At the MACE-MPA-0 (machine-learned potential) level, IrPtNi2Si4 in Pm, monoclinic ((100) biaxial strain, ε∥ = +2%, ε⊥ = 0) shows a strain energy per atom of 11.98 meV atom⁻¹ and an average in-plane stress (σxx + σyy)/2 (tensile > 0) of 6.627 GPa.
At the PET-MAD-S 1.6 (machine-learned potential) level, ordered Ge0.75Si0.25O2 in C2, monoclinic ((001) biaxial strain, ε = +2%) shows a strain energy per atom of 1.769 meV atom⁻¹ and an average in-plane stress (σxx + σyy)/2 (tensile > 0) of 0.968 GPa.
According to MACE-MPA-0+D3(BJ) (machine-learned potential), MgZn3O4 in Pmm2 (+0.75% biaxial strain in the (001) plane) has a strain energy per atom of 0.372 meV atom⁻¹ and an average in-plane stress (σxx + σyy)/2 (tensile > 0) of 0.651 GPa.
At the PET-MAD-S 1.6+D3(BJ) (machine-learned potential) level, β-GaSe in P63/mmc, hexagonal ((0001) biaxial strain, ε = -1.5%) shows a strain energy per atom of 4.359 meV atom⁻¹ and an average in-plane stress (σxx + σyy)/2 (tensile > 0) of -1.972 GPa.
At the CHGNet 0.3.0+D3(BJ) (machine-learned potential) level, cubic BaSnO3 (uniaxial strain ε = +1% along [001]) shows a strain energy per atom of 0.858 meV atom⁻¹ and a tension-positive uniaxial stress of 1.904 GPa.
At the PBE level, 2H-Ge (uniaxial strain ε = +1.6% along [11-20]) shows a strain energy per atom of 1.886 meV atom⁻¹ and a tension-positive uniaxial stress of 1.655 GPa.
According to PBEsol, ordered Hf0.5Zr0.5O2 in Cmmm, orthorhombic (+1.6% axial strain along [001] at fixed cross-section) has a strain energy per atom of 4.331 meV atom⁻¹ and a tension-positive uniaxial stress of 7.272 GPa.
According to rev-vdW-DF2, GeSb2S4 in R3m, rhombohedral ((0001) biaxial strain, ε∥ = -2.4%, ε⊥ = 0) has a strain energy per atom of 11.14 meV atom⁻¹ and an average in-plane stress (σxx + σyy)/2 (tensile > 0) of -3.258 GPa.
At the PBEsol level, a 2D form of GeSb2Se2Te2 (both in-plane lattice constants changed by +2.4%) shows a strain energy per atom of 7.686 meV atom⁻¹ and a mean in-plane 2D stress (positive = tensile) of 2.589 N/m.
According to PBEsol, SrPbZr2O6 in Pmm2 (+0.5% uniaxial strain along [010]) has a strain energy per atom of 0.185 meV atom⁻¹ and a tension-positive uniaxial stress of 1.022 GPa.
According to PET-OMat-S (machine-learned potential), a sheet of TiVP2S6 (-0.8% biaxial strain in its plane) has a strain energy per atom of 1.046 meV atom⁻¹ and a mean in-plane 2D stress (positive = tensile) of -0.707 N/m.
According to MACE-MPA-0 (machine-learned potential), IrO2 in P42/mnm (+1.5% biaxial strain in the (110) plane, other dimensions held) has a strain energy per atom of 9.675 meV atom⁻¹ and an average in-plane stress (σxx + σyy)/2 (tensile > 0) of 8.925 GPa.
According to PBEsol, TaNbRu2 in P4/mmm (+0.8% biaxial strain in the (001) plane) (remark: doubtful) has a strain energy per atom of 1.715 meV atom⁻¹.
At the MACE-MPA-0 (machine-learned potential) level, Fe5Co2 in Fmmm, orthorhombic ((001) biaxial strain, ε = +2.4%) shows a strain energy per atom of 15.62 meV atom⁻¹ and an average in-plane stress (σxx + σyy)/2 (tensile > 0) of 8.451 GPa.
At the SevenNet-l3i5+D3(BJ) (machine-learned potential) level, trigonal Te in P3121 (+0.75% biaxial strain in the (0001) plane) shows a strain energy per atom of 0.227 meV atom⁻¹ and an average in-plane stress (σxx + σyy)/2 (tensile > 0) of 0.148 GPa.
According to PBEsol, ZrRuGe2Si2 in C2 (-1% uniaxial strain along [010]) has a strain energy per atom of 0.584 meV atom⁻¹ and a tension-positive uniaxial stress of -1.317 GPa.